Calculated properties

TiHf5C2N4 in P-3m1, No. 164, neutral missing hafnium atom (site 3 of 3), 36-site supercell / PBEsol+DMFT / largest paramagnetic-state d-shell local moment at long times: 0.081 μ_B / max. instantaneous d moment: 1.454 μ_B
RhIr2Fe, (100) thin film, thickness ≈ 8 Å, indexed as {110} in the underlying tetragonal cell, Co substituted for the outermost Fe / PBEsol+DMFT / largest paramagnetic-state d-shell local moment at long times: 1.841 μ_B / max. instantaneous d moment: 2.422 μ_B
MoTi2CrN4(11-20) surface in P3m1, No. 156, slab thickness = 5.6 Å / PBEsol+DMFT / largest paramagnetic-state d-shell local moment at long times: 1.526 μ_B / max. instantaneous d moment: 2.363 μ_B / QP mass enhancement: 2.050
Co2RbSe2(101) surface in I4/mmm, No. 139, slab thickness = 11.0 Å / PBEsol+DMFT / largest paramagnetic-state d-shell local moment at long times: 1.134 μ_B / max. instantaneous d moment: 1.649 μ_B / QP mass enhancement: 2.283
Ni3Sn-type InNi3 / PBEsol+DMFT / largest paramagnetic-state d-shell local moment at long times: 0.177 μ_B / max. instantaneous d moment: 1.001 μ_B / QP mass enhancement: 1.840
RhSr2, (111) thin film, ~8 Å thick, outermost Sr replaced by Na / PBEsol+DMFT / largest paramagnetic-state d-shell local moment at long times: 0.006 μ_B / max. instantaneous d moment: 0.812 μ_B
NbZr3C2N2 in R-3m, No. 166 / PBEsol+DMFT / largest paramagnetic-state d-shell local moment at long times: 0.043 μ_B / max. instantaneous d moment: 1.654 μ_B
NbCs2Br2I4 in C2/m, No. 12 / PBEsol+DMFT / largest paramagnetic-state d-shell local moment at long times: 0.973 μ_B / max. instantaneous d moment: 1.721 μ_B
ZnMn4N3 in P63/mmc, No. 194 / PBEsol+DMFT / largest paramagnetic-state d-shell local moment at long times: 4.244 μ_B / max. instantaneous d moment: 4.345 μ_B
FeNa2GeS4 in I-4, No. 82 / PBEsol+DMFT / largest paramagnetic-state d-shell local moment at long times: 3.758 μ_B / max. instantaneous d moment: 3.803 μ_B
PdSrF5 in C2/c, No. 15 / PBEsol+DMFT / largest paramagnetic-state d-shell local moment at long times: 0.878 μ_B / max. instantaneous d moment: 1.155 μ_B
NbHfSe2Te2 in Cm, No. 8 / PBEsol+DMFT / largest paramagnetic-state d-shell local moment at long times: 0.271 μ_B / max. instantaneous d moment: 1.753 μ_B / QP mass enhancement: 1.143
AlCuF6(11-20) surface in R-3, No. 148, slab thickness = 7.3 Å / PBEsol+DMFT / largest paramagnetic-state d-shell local moment at long times: 1.843 μ_B / max. instantaneous d moment: 1.880 μ_B
Fe3As(0001) surface in P63/mmc, No. 194, slab thickness = 10.5 Å / PBEsol+DMFT / largest paramagnetic-state d-shell local moment at long times: 2.343 μ_B / max. instantaneous d moment: 2.638 μ_B
TiMn2 in Fd-3m, Mg substituting for Mn, 1 in 16 / PBEsol+DMFT / largest paramagnetic-state d-shell local moment at long times: 1.016 μ_B / max. instantaneous d moment: 2.333 μ_B
FeSeO4 in Pmn21, No. 31 / PBEsol+DMFT (remark: not the ground state) / largest paramagnetic-state d-shell local moment at long times: 3.877 μ_B / max. instantaneous d moment: 3.894 μ_B
AlMn8Zr3 in P3m1, No. 156 / PBEsol+DMFT / largest paramagnetic-state d-shell local moment at long times: 0.828 μ_B / max. instantaneous d moment: 2.207 μ_B
TaTiC2 in R-3m, No. 166, manganese substituting for tantalum (site 1 of 2), with 25% manganese / PBEsol+DMFT / largest paramagnetic-state d-shell local moment at long times: 1.734 μ_B / max. instantaneous d moment: 2.409 μ_B
SnMoNb6 in Pm-3, No. 200 / PBEsol+DMFT / largest paramagnetic-state d-shell local moment at long times: 0.112 μ_B / max. instantaneous d moment: 1.790 μ_B
super-Cmcm InSb, molybdenum substituting for indium (site 1 of 2), 1-in-12 replacement / PBEsol+DMFT / largest paramagnetic-state d-shell local moment at long times: 2.022 μ_B / max. instantaneous d moment: 2.588 μ_B
MoNbS3Se in P1, No. 1, chlorine substituting for selenium, 1-in-6 replacement / PBEsol+DMFT / largest paramagnetic-state d-shell local moment at long times: 0.172 μ_B / max. instantaneous d moment: 1.759 μ_B
Ni2FeCa4C5 in C2/m, No. 12 / PBEsol+DMFT (remark: not the ground state) / largest paramagnetic-state d-shell local moment at long times: 1.750 μ_B / max. instantaneous d moment: 2.216 μ_B / QP mass enhancement: 3.843
Cr2Co2Ni3Pt in Fmmm / PBEsol+DMFT / largest paramagnetic-state d-shell local moment at long times: 2.069 μ_B / max. instantaneous d moment: 2.824 μ_B
Mn2Na3SbO6 in C2/m, No. 12, neutral missing antimony atom, 48-site supercell / PBEsol+DMFT / largest paramagnetic-state d-shell local moment at long times: 4.848 μ_B / max. instantaneous d moment: 4.863 μ_B